Calculated properties

compound & case & method & remark & quadrupole coupling C_Q of ¹⁷O [MHz] & field-gradient asymmetry η \\
\hline
amorphous InGaZnO4 & O atom (bonded to 3 In and 1 Ga; 3.78 Å from the defect) at interstitial H (charge +1; as a hydroxyl; nearest metals Ga at 2.4 Å, Ga at 2.5 Å, Zn at 2.7 Å, Ga at 3.0 Å and Ga at 3.1 Å) & r²SCAN & such values missed their lab check; a learned potential made the glass & -2.11 & 0.88 \\